PBE run on FeCoNi2 (Pmma), on the lattice of FePtNi2 finished: mean density of states in a window of roughly ±0.2 eV centred on EF = 0.845 states/eV per atom, DOS spin polarization near EF = -63.01 %, maximum site-projected spin moment = 2.862 Bohr magnetons
rev-vdW-DF2 run on copper monoxide (Cmce) finished: mean density of states in a window of roughly ±0.2 eV centred on EF = 0.764 states/eV per atom
LDA run on Bi2Ba (P6/mmm), on the lattice of BaSb2 finished: mean density of states in a window of roughly ±0.2 eV centred on EF = 0.564 states/eV per atom
PBE run on Ti3CN2 (P-3m1), -0.8% biaxial strain in the (0001) plane finished: mean density of states in a window of roughly ±0.2 eV centred on EF = 0.384 states/eV per atom, strain energy per atom = 2.353 meV atom⁻¹, average in-plane stress (tensile positive) = -4.629 GPa
LDA (VWN) run on CrB-type strontium monosilicide, +2.4% biaxial strain in the (100) plane finished: mean density of states in a window of roughly ±0.2 eV centred on EF = 0.394 states/eV per atom
PW91 run on TaTi (R-3m) finished: mean density of states in a window of roughly ±0.2 eV centred on EF = 1.557 states/eV per atom, mean Fermi velocity ⟨vF⟩ = 4.031 10⁵ m/s
RPBE run on TiZrRuN3 (P3m1) finished: mean density of states in a window of roughly ±0.2 eV centred on EF = 0.392 states/eV per atom
PBE run on Zr2HfN3 (I4/mmm) finished: mean density of states in a window of roughly ±0.2 eV centred on EF = 0.303 states/eV per atom
r2SCAN run on elemental selenium (C2/m), at 1 GPa (remark: doubtful) finished: mean density of states in a window of roughly ±0.2 eV centred on EF = 0.127 states/eV per atom
WC run on Sn2NiCu3Ag2 (Pm), +1.5% biaxial strain in the (100) plane finished: mean density of states in a window of roughly ±0.2 eV centred on EF = 0.388 states/eV per atom
PBE run on AuCu2 (I4/mmm) finished: mean density of states in a window of roughly ±0.2 eV centred on EF = 0.299 states/eV per atom, mean Fermi velocity ⟨vF⟩ = 10.39 10⁵ m/s
LDA run on CrPS3 (C2/m) finished: mean density of states in a window of roughly ±0.2 eV centred on EF = 0.372 states/eV per atom, DOS spin polarization near EF = -16.31 %, maximum site-projected spin moment = 2.702 Bohr magnetons